Simulation summary

We ran LDA against the same structure relaxed again on the strontium tantalum oxide Sr₄Ta₂O₉ (P-3c1) (compare: structure) and found that its total energy in the local density approximation minus that of the lower structure in the attempt's report is 46 meV/atom.
When trirutile magnesium tantalate (compare: structure) is calculated with LDA against the same structure relaxed again, the total energy in the local density approximation minus that of the lower structure in the attempt's report is 3 meV/atom.